crystal	space group	system	functional	remark	result
NaSr2SiI	No. 99	-	LDA	doubtful: it includes the strain energy of another functional's geometry	formation energy -0.62 eV/atom
Zr3Fe2Sb3P	P63/mcm	-	GGA-PBE	-	lattice constant a 8.399 Å; lattice constant c 5.688 Å
BePb3S3Se	R3m	-	GGA-PBE	doubtful: it includes the strain energy of another functional's geometry	formation energy -0.41 eV/atom
ordered Mg0.5Zn0.5Cl2	No. 115	+1% uniaxial strain along [110]	LDA	doubtful	hole mass (harmonic mean over directions) 1.599 m_e
AgGaSSe	-	two-dimensional (2D) nanosheet, on the lattice of InGaSSe	GGA-PBE	-	lowest optical phonon at the zone centre (negative if imaginary) 21.52 cm⁻¹
cubic K2AgSbCl6	-	at 4 GPa	PET-OMat-S (machine-learned potential)	-	lowest optical phonon at the zone centre (negative if imaginary) -78.06 cm⁻¹
NaCuO	No. 139	-3.6% biaxial strain in the (001) plane, other dimensions held	GGA-PBE	-	mean distance to the nearest neighbour 1.982 Å; shortest distance from Na to its first shell of neighbours 2.299 Å; longest distance from Na to its first shell of neighbours 2.381 Å
SiGe	Pmma	-1% biaxial strain in the (010) plane	GFN1-xTB (tight binding)	-	lowest optical phonon at the zone centre (negative if imaginary) 78.88 cm⁻¹
ordered AlP0.25As0.75	No. 160	-3% biaxial strain in the (0001) plane	PBE0	-	computed band gap 2.47 eV
Hf2MoTiS8	-	two-dimensional (2D) nanosheet	GGA-PBE	-	density of states within about 0.2 eV of the Fermi level 0.496 states/eV per atom; spin polarisation near the Fermi level 6.89 %; largest spin moment on one atom 0.222 μB
CsAg2In2As3	No. 115	-	SCAN	doubtful: it includes the strain energy of another functional's geometry	formation energy -0.22 eV/atom
GaPb3	No. 225	-	LDA	doubtful	density of states within about 0.2 eV of the Fermi level 0.634 states/eV per atom; mean Fermi velocity 9.710 10⁵ m/s